Relaxed structures from a DFT study of Pt on Al's site in InAlP2 (P-4m2)

They can include metastable forms and reference structures, such as a clean host or a free molecule. Learned potentials proposed many of the starting structures, and made any amorphous part.

A periodic cell (Al11In12P24Pt, charge +1), relaxed in r2SCAN:
48
Lattice="-4.0164 -8.0328 -5.6938 4.0164 -8.0328 5.6938 -8.0328 4.0164 5.6938" pbc="T T T"
In -4.027 -8.016 -5.666
Al -6.171 -6.017 -2.799
P -2.021 -7.939 -1.667
P -2.026 -4.111 -1.667
P -6.052 -8.051 -1.567
P -2.014 -12.044 -1.537
P -6.073 -3.991 -1.54
In -4.024 -8.01 -0.057
In -0.006 -12.054 0.027
In -8.015 -8.042 0.037
In -4.027 -4.058 -0.047
In -8.038 -3.997 0.075
P -4.023 -10.016 1.525
P -0.043 -10.011 1.526
P -4.008 -6.038 1.533
P -0.005 -6.034 1.535
P -3.942 -2.031 1.498
P 0.006 -2.038 1.514
P -7.991 -6.03 1.584
P -0.119 -14.045 1.693
P -7.926 -1.995 1.724
Pt -10.048 -2.007 2.647
Al -2.04 -10.026 2.844
Al -10.029 -6.04 2.785
Al -2.013 -6.035 2.844
Al -1.981 -2.026 2.834
Al -6.01 -10.025 2.869
Al -5.985 -6.042 2.877
Al -5.868 -2.017 2.88
P -2.006 -4.024 4.128
P -6.017 -12.016 4.196
P -6.012 -8.045 4.199
P -2.026 -8.041 4.153
P 1.995 -8.037 4.154
P -5.975 -4.028 4.152
P -5.981 -0.001 4.154
In -8.033 -3.987 5.618
In -8.037 -0.041 5.624
In -0.018 -8.024 5.699
In -3.982 -4.011 5.717
In -0.018 -4.008 5.697
In -4.005 -8.028 5.752
P -0.075 -6.011 7.241
P -4.015 -6.01 7.279
P -4.005 -2.009 7.28
Al -6.05 -6.009 8.48
Al -6.031 -2.011 8.521
Al -2.026 -6.005 8.594

A periodic cell (Al11In12P24Pt, charge +1, atomic moments summing to 1.2 μB), relaxed in r2SCAN:
48
Lattice="-4.0164 -8.0328 -5.6938 4.0164 -8.0328 5.6938 -8.0328 4.0164 5.6938" pbc="T T T"
In -4.005 -8.022 -5.667
Pt -2.014 -6.022 -2.853
Al -6.091 -6.015 -2.797
P -2.03 -8.048 -1.679
P -2.029 -3.993 -1.673
P -6.044 -8.052 -1.572
P -2.009 -12.071 -1.534
P -6.057 -3.994 -1.537
In 0.008 -12.039 0.024
In -8.018 -8.051 0.021
In -4.026 -8.032 -0.041
In -4.023 -4.03 -0.031
In -8.037 -4.016 0.067
P -4.017 -10.03 1.536
P -0.031 -10.007 1.537
P -4.003 -6.036 1.518
P -0.015 -6.03 1.518
P -3.997 -2.017 1.519
P -0.012 -2.034 1.524
P -8.006 -6.048 1.569
P -0.022 -14.042 1.658
P -8.023 -2.002 1.67
Al -10.04 -6.098 2.793
Al -2.014 -6.036 2.837
Al -2.005 -2.026 2.834
Al -6.013 -10.031 2.863
Al -2.03 -10.026 2.851
Al -5.994 -6.046 2.854
Al -5.952 -2.02 2.882
P -5.995 -4.035 4.138
P -2.009 -4.027 4.122
P -5.997 0 4.141
P -6.008 -12.026 4.183
P -6.01 -8.041 4.179
P -2.027 -8.036 4.158
P 2.008 -8.005 4.163
In -8.039 -4.004 5.627
In -8.042 -0.017 5.631
In -4.018 -8.018 5.749
In -0.012 -8.018 5.697
In -3.99 -4.009 5.701
In -0.016 -4.013 5.693
P -0.019 -6.011 7.248
P -4 -5.998 7.27
P -4.008 -2.013 7.267
Al -6.034 -5.946 8.491
Al -6.035 -2.009 8.516
Al -2.002 -6.006 8.578

A periodic cell (Al11In12P24Pt, charge +3), relaxed in r2SCAN:
48
Lattice="-4.0164 -8.0328 -5.6938 4.0164 -8.0328 5.6938 -8.0328 4.0164 5.6938" pbc="T T T"
Al -6.063 -6.004 -2.791
P -2.049 -7.974 -1.66
P -2.017 -4.04 -1.666
P -6.042 -8.038 -1.585
P -6.023 -3.98 -1.553
P -2.022 -12.04 -1.549
In -8.024 -8.039 0.016
In -4.077 -8.017 0.004
In -8.043 -4.04 0.006
In -4.049 -4.032 0.015
P -4.002 -10.03 1.527
P -0.027 -10.014 1.535
P -4.007 -6.026 1.535
P -0.02 -6.017 1.546
P -4.028 -2.003 1.519
P -0.042 -2.006 1.526
P 0.044 -14.028 1.614
P -8.018 -6.02 1.56
P -8.088 -1.988 1.639
Al -6.007 -10.018 2.829
Al -2.025 -10.012 2.845
Al -10.055 -6.068 2.759
Al -6.009 -6.03 2.844
Pt -10.046 -1.995 2.831
Al -2.035 -2.02 2.845
Al -2.024 -6.025 2.858
Al -5.973 -2.011 2.905
P -5.997 -12.02 4.137
P -6.014 -8.031 4.146
P -6.023 -4.029 4.133
P -2.018 -4.015 4.123
P -6.007 0.017 4.126
P -2.01 -8.035 4.154
P 2.01 -8.015 4.15
In -8.02 -7.973 5.654
In -4.026 -7.966 5.685
In -0.002 -8.014 5.693
In -8.017 -3.976 5.663
In -4.001 -3.99 5.688
In -0.021 -4.001 5.682
In -8.003 -0.017 5.669
P 0.029 -6.004 7.224
P -3.978 -5.999 7.256
P -4.011 -2.001 7.258
Al -1.965 -6.002 8.545
Al -6.014 -5.95 8.452
Al -6.025 -1.997 8.505
In -3.982 -4.037 11.349

A periodic cell (Al11In12P24Pt, charge -1), relaxed in r2SCAN:
48
Lattice="-4.0164 -8.0328 -5.6938 4.0164 -8.0328 5.6938 -8.0328 4.0164 5.6938" pbc="T T T"
In -4.026 -7.966 -5.586
Pt -2.012 -6.023 -2.85
Al -6.134 -6.008 -2.822
P -2.015 -8.106 -1.741
P -2.033 -3.94 -1.739
P -6.044 -8.051 -1.578
P -1.997 -12.102 -1.53
P -6.091 -3.995 -1.532
In -3.968 -8.042 -0.11
In -3.983 -4.021 -0.107
In -8.007 -8.049 0.015
In -0.001 -12.085 0.094
In -8.027 -3.97 0.132
P -4.036 -10.019 1.534
P -0.037 -9.985 1.531
P -3.995 -6.037 1.48
P -0.018 -6.033 1.475
P 0.021 -2.057 1.511
P -3.952 -2.025 1.501
P -7.99 -6.065 1.576
P -0.08 -14.036 1.729
P -7.965 -2.003 1.735
Al -2.037 -10.029 2.847
Al 1.973 -9.927 2.833
Al -10.027 -6.133 2.824
Al -2.008 -6.039 2.805
Al 1.983 -6.028 2.818
Al -5.909 -2.017 2.845
Al -1.971 -2.02 2.812
Al -6.017 -10.034 2.892
Al -5.972 -6.059 2.854
P -5.967 -4.035 4.131
P -1.998 -4.027 4.109
P -5.989 -0.006 4.147
P -6.023 -12.018 4.231
P -6.005 -8.045 4.215
P -2.045 -8.026 4.153
P 2.011 -7.973 4.175
In -8.077 -4.024 5.565
In -8.099 -0.005 5.568
In -0.022 -8.013 5.693
In -3.98 -4.02 5.7
In -0.009 -4.012 5.693
In -4.005 -8.067 5.819
P -4.025 -5.986 7.282
P -0.081 -6.006 7.256
P -4.006 -2.016 7.268
Al -2.041 -5.993 8.607

A periodic cell (Al11In12P24Pt, charge -1, atomic moments summing to 1.2 μB), relaxed in r2SCAN:
48
Lattice="-4.0164 -8.0328 -5.6938 4.0164 -8.0328 5.6938 -8.0328 4.0164 5.6938" pbc="T T T"
Al -6.103 -6.022 -2.844
P -2.017 -12.037 -1.56
P -6.037 -8.038 -1.551
P -2.006 -7.958 -1.627
P -2.012 -4.087 -1.627
P -6.044 -4.013 -1.553
In -0.029 -16.024 0.036
In -0.023 -12.08 0.032
In -4.019 -12.046 0.005
In -8.021 -8.028 0.028
In -3.979 -8.026 -0.048
In -3.985 -4.029 -0.047
In -0.037 -4.014 -0.049
In -8.011 -3.977 0.058
P -4.033 -10.028 1.547
P -0.023 -10.031 1.537
P -4.01 -6.03 1.538
P 0 -6.021 1.53
P -3.961 -2.017 1.531
P 0.017 -2.011 1.535
P -0.104 -14.05 1.61
P -8.008 -6.022 1.577
P -7.939 -2.005 1.633
Pt -10.052 -2.007 2.656
Al 1.98 -10.068 2.846
Al -2.023 -10.044 2.841
Al -10.033 -5.995 2.846
Al -2.002 -6.027 2.831
Al 1.992 -6.025 2.841
Al -5.938 -2.011 2.849
Al -1.976 -2.007 2.839
Al -6.02 -10.04 2.883
Al -5.997 -6.036 2.869
P -2.018 -8.033 4.133
P 1.993 -8.041 4.132
P -2.006 -4.019 4.136
P -6.025 -12.037 4.193
P -6.017 -8.04 4.185
P -5.997 -4.021 4.153
P -6.002 -0.003 4.157
In -8.065 -4.013 5.646
In -3.996 -8.067 5.749
In -0.011 -8.03 5.693
In -4.002 -4.023 5.716
P -0.065 -6.019 7.25
P -4.029 -6.023 7.271
P -4.011 -2.009 7.271
Al -2.037 -6.013 8.583

A periodic cell (Al11In12P24Pt, charge -3), relaxed in r2SCAN:
48
Lattice="-4.0164 -8.0328 -5.6938 4.0164 -8.0328 5.6938 -8.0328 4.0164 5.6938" pbc="T T T"
Al -5.989 -6.012 -2.918
Al -2.01 -9.985 -2.801
P -2.032 -12.04 -1.595
P -6.005 -8.005 -1.55
P -1.991 -7.98 -1.614
P -6.001 -4.028 -1.579
P -1.997 -4.03 -1.614
In -3.935 -3.974 -0.055
In -0.043 -15.974 0.033
In -0.045 -12.112 0.028
In -4.013 -12.04 -0.003
In -0.07 -8.056 -0.035
In -8.024 -8.003 -0.011
In -3.923 -8.039 -0.045
In -7.984 -3.944 0.021
In -0.073 -3.943 -0.041
P 0.006 -10.053 1.54
P -4.011 -6.007 1.523
P -0.009 -5.996 1.501
P 0.029 -14.042 1.586
P -4.034 -10.04 1.569
P -8.031 -6.006 1.555
P -8.044 -2.012 1.59
P -3.997 -1.982 1.566
P 0.02 -1.959 1.557
Al -1.992 -10.056 2.832
Al -6.013 -6.026 2.839
Al -1.998 -6.012 2.803
Al 1.971 -6.012 2.822
Pt -10.033 -1.988 2.816
Al -6.042 -1.993 2.795
Al -1.981 -1.97 2.841
Al 1.986 -10.066 2.886
Al -6.032 -10.046 2.874
P -2.005 -8.016 4.096
P 1.986 -8.014 4.1
P -6.033 -4.007 4.128
P -2.011 -4.004 4.128
P -6.034 0.009 4.143
P -6.036 -12.045 4.167
P -6.031 -8.032 4.156
In -3.995 -8.109 5.726
In -0.007 -8.026 5.678
In -4.033 -4.024 5.687
P -4.038 -6.029 7.24
P -0.034 -6.015 7.245
P -4.022 -1.998 7.241
Al -2.038 -6.01 8.549

A periodic cell (Al11In12P24Pt, charge -2, atomic moments summing to 0.6 μB), relaxed in r2SCAN:
48
Lattice="-4.0164 -8.0328 -5.6938 4.0164 -8.0328 5.6938 -8.0328 4.0164 5.6938" pbc="T T T"
In -4.037 -7.96 -5.616
Al -6.061 -6.015 -2.871
P -1.996 -8.062 -1.668
P -2.01 -3.982 -1.668
P -2.003 -12.077 -1.559
P -6.021 -8.035 -1.566
P -6.046 -4.015 -1.556
In -3.942 -8.046 -0.08
In -3.957 -4.003 -0.083
In -0.063 -3.992 -0.082
In -4.011 -12.048 -0.002
In -8.01 -8.03 0.002
In -0.015 -12.098 0.066
In -8.003 -3.959 0.08
P -4.033 -10.033 1.55
P -0.012 -10.018 1.54
P -3.999 -6.028 1.5
P -0.004 -6.022 1.491
P -3.967 -2.008 1.529
P 0.03 -2.018 1.534
P -8.001 -6.039 1.565
P -0.03 -14.042 1.653
P -7.992 -2.009 1.657
Al -2.014 -10.045 2.839
Al -1.998 -6.03 2.803
Al 1.987 -6.024 2.822
Pt -10.031 -2.007 2.833
Al -5.967 -2.007 2.817
Al -1.969 -2.001 2.823
Al -6.02 -10.045 2.886
Al 1.983 -9.999 2.866
Al -10.025 -6.06 2.859
Al -5.985 -6.046 2.851
P -2.021 -8.024 4.126
P 2.01 -7.996 4.141
P -5.993 -4.023 4.13
P -1.997 -4.02 4.117
P -6.006 -0.003 4.146
P -6.027 -12.036 4.203
P -6.013 -8.042 4.188
In -8.081 -4.036 5.611
In -0.008 -8.022 5.684
In -3.997 -4.027 5.693
In -3.993 -8.088 5.776
P -4.028 -6.01 7.266
P -0.056 -6.015 7.252
P -4.006 -2.012 7.253
Al -2.035 -6.005 8.581

A periodic cell (Al11In12P24Pt, atomic moments summing to 0.6 μB), relaxed in r2SCAN:
48
Lattice="-4.0164 -8.0328 -5.6938 4.0164 -8.0328 5.6938 -8.0328 4.0164 5.6938" pbc="T T T"
In -4.035 -7.998 -5.629
Al -6.162 -6.02 -2.802
P -2.017 -8.01 -1.693
P -2.03 -4.046 -1.691
P -6.051 -8.056 -1.564
P -2.009 -12.067 -1.534
P -6.078 -3.998 -1.532
In -3.998 -8.026 -0.074
In -4.006 -4.048 -0.066
In -8.012 -8.048 0.038
In -0.011 -12.071 0.059
In -8.03 -3.992 0.104
P -4.031 -10.021 1.532
P -0.041 -10.006 1.532
P -4.002 -6.042 1.518
P -0.008 -6.036 1.513
P -3.947 -2.032 1.504
P 0.012 -2.047 1.518
P -7.991 -6.048 1.588
P -0.122 -14.046 1.7
P -7.926 -2.007 1.719
Pt -10.049 -2.011 2.686
Al -2.04 -10.034 2.848
Al 1.974 -10 2.815
Al -10.03 -6.071 2.811
Al -2.008 -6.04 2.832
Al 1.993 -6.031 2.832
Al -1.977 -2.027 2.83
Al -6.013 -10.032 2.887
Al -5.979 -6.054 2.875
Al -5.882 -2.023 2.874
P -2.004 -4.03 4.126
P -6.021 -12.021 4.218
P -6.009 -8.048 4.214
P -2.035 -8.039 4.156
P 1.999 -8.019 4.161
P -5.971 -4.036 4.151
P -5.983 -0.008 4.159
In -8.052 -4.007 5.604
In -8.065 -0.027 5.608
In -0.019 -8.023 5.699
In -3.982 -4.021 5.72
In -0.014 -4.016 5.7
In -4.002 -8.05 5.789
P -4.021 -6.005 7.289
P -0.082 -6.015 7.253
P -4.006 -2.017 7.282
Al -2.036 -6.005 8.608

A periodic cell (Al11In12P24Pt, atomic moments summing to 1.8 μB), relaxed in r2SCAN:
48
Lattice="-4.0164 -8.0328 -5.6938 4.0164 -8.0328 5.6938 -8.0328 4.0164 5.6938" pbc="T T T"
Al -6.018 -6.023 -2.838
Pt -2.009 -6.024 -2.847
P -2.015 -12.046 -1.557
P -6.028 -8.035 -1.553
P -2.017 -8.017 -1.58
P -6.02 -4.014 -1.55
P -2.008 -4.026 -1.582
In -0.002 -12.053 -0.002
In -8.03 -8.034 0.007
In -4.013 -8.032 -0.004
In -0.012 -8.031 -0.013
In -8.026 -4.012 0.012
In -4.005 -4.014 -0.002
In -0.007 -4.009 -0.009
P -0.008 -10.04 1.545
P -4.012 -6.024 1.547
P -0.009 -6.022 1.545
P 0.019 -14.051 1.572
P -4.015 -10.042 1.553
P -8.028 -6.027 1.556
P -8.052 -2.008 1.575
P -4.025 -2.005 1.553
P -0.013 -1.999 1.55
Al -2.008 -10.044 2.849
Al -10.045 -6.023 2.83
Al -6.019 -6.03 2.848
Al -2.011 -6.028 2.848
Al 1.998 -6.024 2.836
Al -2.015 -2.006 2.85
Al -6.023 -10.04 2.851
Al -6.029 -2.011 2.859
P -6.018 -12.045 4.147
P -6.022 -8.036 4.146
P -2.008 -8.038 4.141
P 2.005 -8.033 4.139
P -6.025 -4.024 4.141
P -2.013 -4.017 4.138
P -6.022 0 4.143
In -8.028 -12.037 5.694
In -4.017 -8.037 5.705
In 0 -8.03 5.697
In -4.017 -4.015 5.696
In -0.005 -4.015 5.694
P -4.006 -6.021 7.25
P 0.006 -6.02 7.247
P -4.018 -2.009 7.253
Al -6.024 -6.021 8.522
Al -2.001 -6.022 8.55

A periodic cell (Al11In12P24Pt, charge +2, atomic moments summing to 0.6 μB), relaxed in r2SCAN:
48
Lattice="-4.0164 -8.0328 -5.6938 4.0164 -8.0328 5.6938 -8.0328 4.0164 5.6938" pbc="T T T"
Al -6.114 -6.022 -2.785
P -6.051 -8.055 -1.566
P -2.039 -7.976 -1.645
P -2.02 -4.08 -1.65
P -2.024 -12.053 -1.532
P -6.045 -3.997 -1.537
In -8.022 -8.049 0.037
In -4.055 -8.026 -0.015
In -4.037 -4.053 -0.006
In -8.039 -4.03 0.049
P -4.014 -10.033 1.535
P -0.035 -10.024 1.541
P -4.01 -6.042 1.542
P -0.015 -6.037 1.548
P -3.988 -2.026 1.518
P -0.019 -2.034 1.531
P -8.005 -6.035 1.583
P -0.037 -14.048 1.66
P -8.007 -1.998 1.682
Al -10.043 -6.065 2.783
Pt -10.046 -2.013 2.767
Al -2.01 -2.034 2.848
Al -6.01 -10.033 2.858
Al -2.034 -10.03 2.854
Al -5.997 -6.044 2.872
Al -2.021 -6.04 2.859
Al -5.925 -2.022 2.899
P -2.013 -4.03 4.133
P -5.994 -0.001 4.146
P -6.007 -12.027 4.178
P -6.013 -8.049 4.18
P -2.018 -8.047 4.159
P 2 -8.033 4.16
P -5.999 -4.035 4.151
In -8.031 -8.014 5.693
In -4.013 -8.001 5.724
In -0.013 -8.029 5.704
In -8.024 -3.995 5.65
In -3.99 -4.009 5.711
In -0.024 -4.015 5.7
In -8.016 -0.038 5.657
In -8.024 4 5.695
P -0.02 -6.019 7.242
P -3.997 -6.011 7.277
P -4.009 -2.014 7.277
Al -6.032 -5.988 8.475
Al -6.03 -2.013 8.52
Al -1.995 -6.011 8.579

A periodic cell (Al23In24P48Pt, charge +1), relaxed in r2SCAN:
96
Lattice="0 8.0328 11.3876 8.0328 -12.0491 0 8.0328 12.0491 0" pbc="T T T"
In 8.029 -12.028 0.014
In 8.034 -8.062 0.027
In 4.023 0.021 0.019
In 4.033 3.997 0.015
P 8.021 -6.037 1.54
P 4.031 -2.002 1.539
P 8.034 -2.017 1.528
P 12.051 -2.019 1.528
P 8.085 2.012 1.519
P 12.001 2.008 1.52
P 4.037 6.015 1.535
P 8.036 6.033 1.537
P 12.049 6.034 1.543
P 8.016 10.047 1.531
P 7.942 -10.052 1.688
P 4.108 2.015 1.675
Pt 2.008 2.012 2.654
Al 6.014 -6.022 2.845
Al 10.047 -6.04 2.786
Al 6.039 -2.011 2.84
Al 10.041 -2.028 2.821
Al 10.041 2.009 2.847
Al 6.039 6.03 2.843
Al 10.039 6.046 2.833
Al 6.011 10.038 2.838
Al 10.038 10.062 2.785
Al 6.144 2.013 2.859
Al 13.936 2.003 2.867
P 2.003 0.107 4.028
P 2.019 3.914 4.03
P 10.046 -4.052 4.125
P 6.031 -4.016 4.136
P 6.06 -0.002 4.13
P 10.046 -0.019 4.128
P 14.03 -0.01 4.137
P 6.056 4.024 4.14
P 10.044 4.033 4.138
P 14.032 4.018 4.137
P 6.025 8.035 4.136
P 10.039 8.075 4.131
In 8.044 -8.056 5.625
In 4.015 0.035 5.615
In 4.017 3.998 5.633
In 8.037 12.075 5.627
In 8.04 -4.019 5.682
In 8.054 -0.01 5.699
In 12.035 -0.013 5.702
In 8.049 4.018 5.71
In 12.037 4.013 5.708
In 4.017 8.034 5.681
In 8.032 8.039 5.681
In 12.051 8.038 5.677
P 8.049 -6.042 7.21
P 8.041 -2.018 7.24
P 4.023 2.006 7.215
P 8.042 1.996 7.249
P 4.004 6.015 7.214
P 8.034 6.035 7.24
P 12.051 6.033 7.237
P 4.011 10.031 7.246
P 8.04 10.061 7.207
P 12.041 10.07 7.193
P 8.036 14.062 7.213
P 12.044 1.995 7.25
Al 6.019 -1.995 8.513
Al 10.04 -2.018 8.546
Al 6.03 2.002 8.534
Al 2.008 6.026 8.532
Al 6.012 6.021 8.525
Al 10.042 6.031 8.531
Al 14.069 6.017 8.52
Al 6.03 10.046 8.52
Al 10.042 10.057 8.507
Al 6.027 14.049 8.525
Al 10.043 14.065 8.511
Al 10.042 1.992 8.556
P 6.026 -0.013 9.844
P 2.012 4.02 9.819
P 6.023 4.015 9.821
P 10.044 4.014 9.826
P 14.065 4.011 9.816
P 6.021 8.043 9.829
P 10.045 8.044 9.806
P 14.063 8.046 9.82
P 6.033 12.038 9.832
P 10.045 12.06 9.804
P 10.045 -0.027 9.868
P 2.012 8.04 9.86
In 4.016 4.017 11.368
In 8.032 4.012 11.365
In 12.057 4.012 11.362
In 8.046 8.03 11.365
In 12.039 8.029 11.368
In 8.051 12.059 11.37
In 12.032 12.06 11.377
In 8.036 16.064 11.363

A periodic cell (Al23In24P48Pt, charge -1), relaxed in r2SCAN:
96
Lattice="0 8.0328 11.3876 8.0328 -12.0491 0 8.0328 12.0491 0" pbc="T T T"
In 8.02 -8.078 0.103
In 4.017 0.05 0.102
In 4.03 3.972 0.099
In 8.034 12.108 0.108
P 8.016 -5.991 1.55
P 8.028 -2 1.527
P 12.048 -2.002 1.528
P 8.073 2.02 1.527
P 12.002 2.019 1.529
P 8.032 6.024 1.543
P 12.04 6.025 1.545
P 8.02 10.012 1.544
P 4.02 -2.038 1.55
P 4.023 6.056 1.551
P 7.974 -10.034 1.73
P 4.066 2.011 1.718
Al 10.034 -5.92 2.836
Al 6.029 -2.009 2.844
Al 10.037 -1.972 2.827
Pt 2.002 2.02 2.849
Al 10.035 2.014 2.848
Al 10.034 5.996 2.847
Al 6.014 10.041 2.844
Al 10.034 9.95 2.839
Al 6.011 -6.016 2.852
Al 6.102 2.015 2.851
Al 13.967 2.013 2.858
Al 6.026 6.035 2.852
P 2.003 -0.055 3.966
P 2.004 4.087 3.967
P 6.056 -0.004 4.14
P 10.042 0.012 4.143
P 14.026 -0.006 4.143
P 6.047 4.029 4.147
P 14.026 4.027 4.148
P 6.027 -4.01 4.154
P 10.039 -3.941 4.151
P 10.038 4.007 4.157
P 6.018 8.041 4.155
P 10.037 7.973 4.161
In 8.084 -8.016 5.594
In 3.963 0.004 5.58
In 3.958 4.029 5.595
In 8.081 12.052 5.59
In 8.037 -4.003 5.71
In 8.04 -0.011 5.71
In 12.042 -0.012 5.712
In 8.03 4.021 5.717
In 12.043 4.021 5.72
In 4.007 8.05 5.709
In 8.027 8.039 5.707
In 12.049 8.039 5.704
P 8.049 -6.03 7.23
P 4.001 2.008 7.167
P 3.99 6.02 7.227
P 8.029 10.068 7.224
P 12.046 10.071 7.219
P 8.04 14.066 7.171
P 8.042 -2.004 7.274
P 8.037 2 7.259
P 12.036 1.999 7.261
P 8.021 6.031 7.262
P 12.052 6.034 7.262
P 3.999 10.046 7.277
Al 6.016 -1.993 8.544
Al 5.999 1.997 8.509
Al 5.991 6.036 8.534
Al 10.036 6.035 8.546
Al 14.078 6.038 8.539
Al 6.025 10.048 8.545
Al 10.037 10.056 8.515
Al 6.041 14.048 8.509
Al 10.036 14.066 8.482
Al 10.035 -2.011 8.605
Al 10.036 1.982 8.583
Al 2.003 6.049 8.561
P 6.037 0.006 9.847
P 2.007 4.011 9.812
P 6.007 4.013 9.803
P 10.038 4.02 9.833
P 14.067 4.013 9.806
P 5.991 8.041 9.848
P 10.038 8.049 9.823
P 14.085 8.051 9.85
P 6.009 12.054 9.84
P 10.04 12.069 9.805
P 10.039 -0.013 9.916
P 2.007 8.04 9.909
In 4.012 4.012 11.368
In 8.011 4.021 11.362
In 12.063 4.018 11.366
In 8.022 8.045 11.367
In 12.052 8.045 11.37
In 8.035 12.059 11.365
In 12.042 12.059 11.369
In 8.031 16.06 11.367

A periodic cell (Al23In24P48Pt, charge -3), relaxed in r2SCAN:
96
Lattice="0 8.0328 11.3876 8.0328 -12.0491 0 8.0328 12.0491 0" pbc="T T T"
In 8.003 -8.106 0.041
In 4.019 -3.993 0.007
In 8.027 -4.033 0.009
In 12.059 -4.039 0.013
In 12.062 0.006 0.001
In 4.049 3.943 0.045
In 8.033 8.055 0.008
In 8.012 -11.973 0.054
In 4.047 0.071 0.051
P 8.048 2.013 1.543
P 12.04 2.013 1.544
P 8.032 6.022 1.544
P 12.052 6.023 1.541
P 8.072 -10.034 1.606
P 8.039 -6.03 1.551
P 4.009 -2.001 1.56
P 8.034 -2.005 1.551
P 12.05 -2.009 1.554
P 3.994 2.006 1.601
P 4.005 6.015 1.557
P 8.04 10.048 1.559
Al 6.034 -6.038 2.847
Pt 2.022 2.012 2.839
Al 5.989 2.008 2.789
Al 10.043 2.006 2.823
Al 14.101 2.011 2.786
Al 6.012 6.013 2.846
Al 10.042 6.001 2.845
Al 10.035 -6.034 2.903
Al 6.012 -1.997 2.852
Al 10.04 -1.986 2.86
Al 6.037 10.053 2.853
Al 10.038 10.057 2.906
P 6.027 -4.019 4.144
P 2.016 0.02 4.072
P 6.008 0.009 4.14
P 14.084 0.011 4.138
P 2.008 4.005 4.064
P 6.006 4.009 4.135
P 10.044 3.996 4.138
P 14.082 4.008 4.138
P 6.025 8.03 4.145
P 10.043 7.991 4.144
P 10.04 -3.977 4.157
P 10.046 0.019 4.155
In 3.933 -0.023 5.648
In 0.096 4.061 5.646
In 3.926 4.058 5.637
In 8.128 12.03 5.647
In 8.033 -4.017 5.713
In 8.007 -0.003 5.687
In 12.085 -0.001 5.685
In 8.013 4.008 5.67
In 12.074 4.013 5.671
In 4.015 8.03 5.711
In 8.039 8.031 5.7
In 12.046 8.033 5.7
P 4.004 2.02 7.192
P 8.032 2.01 7.244
P 12.053 2.013 7.242
P 8.034 6.004 7.242
P 12.049 6.011 7.243
P 8.046 14.075 7.198
P 8.032 -6.009 7.28
P 8.038 -2 7.258
P 4.016 6.035 7.277
P 4.015 10.049 7.255
P 8.032 10.029 7.254
P 12.052 10.026 7.261
Al 6.015 -2.018 8.547
Al 5.989 2.007 8.504
Al 6.026 6.033 8.544
Al 10.04 6.014 8.54
Al 14.054 6.035 8.548
Al 6.036 10.035 8.541
Al 10.039 10.032 8.541
Al 6.058 14.059 8.507
Al 10.041 14.065 8.505
Al 10.043 -2.003 8.578
Al 10.042 1.986 8.553
Al 2.007 6.06 8.579
P 6.02 0.014 9.799
P 2.009 4.015 9.837
P 6.026 4.011 9.823
P 10.045 4.007 9.84
P 14.058 4.013 9.825
P 6.039 8.026 9.82
P 10.045 8.021 9.841
P 14.052 8.022 9.832
P 6.031 12.063 9.799
P 10.042 12.056 9.825
P 10.044 0.004 9.87
P 2.012 8.048 9.883
In 8.024 8.041 11.385
In 8.022 12.046 11.369
In 12.062 12.045 11.369

A periodic cell (Al23In24P48Pt, charge -2, atomic moments summing to 0.6 μB), relaxed in r2SCAN:
96
Lattice="0 8.0328 11.3876 8.0328 -12.0491 0 8.0328 12.0491 0" pbc="T T T"
In 12.06 -4.028 -0.001
In 8.015 -8.092 0.075
In 4.031 0.058 0.081
In 16.058 0.062 0.085
In 4.04 3.959 0.075
P 8.031 -2.002 1.542
P 12.048 -2.005 1.542
P 8.063 2.016 1.538
P 12.018 2.015 1.54
P 8.033 6.019 1.545
P 12.045 6.019 1.544
P 8.026 -6.011 1.554
P 4.014 -2.024 1.558
P 4.014 6.035 1.559
P 8.03 10.025 1.556
P 8.016 -10.036 1.663
P 4.036 2.008 1.654
Al 10.038 -1.98 2.845
Pt 2.013 2.013 2.848
Al 6.048 2.009 2.818
Al 10.039 2.008 2.841
Al 14.032 2.01 2.824
Al 10.038 5.995 2.848
Al 6.021 -6.027 2.853
Al 10.034 -5.977 2.875
Al 6.02 -2.005 2.851
Al 6.02 6.022 2.852
Al 6.024 10.044 2.851
Al 10.037 9.999 2.879
P 2.006 -0.028 4.031
P 2.004 4.051 4.028
P 6.032 0.001 4.141
P 14.054 0 4.143
P 6.028 4.016 4.142
P 14.05 4.016 4.146
P 6.027 -4.016 4.154
P 10.04 -3.959 4.157
P 10.043 0.013 4.152
P 10.041 4 4.151
P 6.021 8.033 4.154
P 10.04 7.977 4.156
In 3.949 -0.01 5.617
In 0.069 4.044 5.623
In 3.944 4.039 5.618
In 8.1 12.039 5.624
In 8.037 -4.012 5.716
In 8.023 -0.009 5.7
In 12.062 -0.007 5.701
In 8.022 4.012 5.696
In 12.056 4.014 5.7
In 4.011 8.038 5.715
In 8.033 8.034 5.708
In 12.046 8.035 5.707
P 4.004 2.012 7.185
P 8.028 10.047 7.244
P 12.05 10.049 7.243
P 8.041 14.069 7.189
P 8.04 -6.024 7.258
P 8.041 -2.003 7.268
P 8.034 2.003 7.254
P 12.044 2.004 7.255
P 4.003 6.022 7.253
P 8.028 6.015 7.254
P 12.049 6.02 7.257
P 4.006 10.048 7.268
Al 6.017 -2.006 8.548
Al 5.995 2.001 8.512
Al 6.008 6.033 8.541
Al 10.037 6.023 8.547
Al 14.066 6.037 8.547
Al 6.029 10.04 8.546
Al 10.038 10.041 8.529
Al 6.049 14.053 8.512
Al 10.038 14.062 8.497
Al 10.039 -2.009 8.594
Al 10.038 1.982 8.57
Al 2.005 6.052 8.572
P 6.032 0.009 9.827
P 2.007 4.011 9.826
P 6.018 4.011 9.818
P 10.042 4.012 9.838
P 14.062 4.013 9.819
P 6.011 8.032 9.837
P 10.041 8.034 9.836
P 14.072 8.037 9.844
P 6.018 12.058 9.821
P 10.04 12.059 9.817
P 10.043 -0.006 9.894
P 2.01 8.042 9.898
In 4.014 4.022 11.383
In 8.021 4.01 11.383
In 8.021 8.044 11.378
In 12.058 8.042 11.381
In 8.027 12.05 11.368
In 12.052 12.048 11.369
In 8.032 16.071 11.384
